DFT results

Calculations on a free-standing (001) film of 4 cation layers cut from tetragonal (P42/nmc) HfO2 (indexed on a 3.6 × 3.6 × 5.2 Å cell, with 2 H2O taken up on each face per 25 Å² cell) with one-shot HSE06 on r²SCAN+rVV10 orbitals and geometries (remark: not checked against measurements; the film left that phase as it relaxed, and what it became depends on the search; sensitive to the arrangement of H; the k-mesh can miss a band edge) yield a VBM depth below the mean vacuum level of the two faces of 7.13 eV, an electron affinity averaged over both surfaces of 0.79 eV and a calculated band gap (counting any surface states) of 6.3 eV.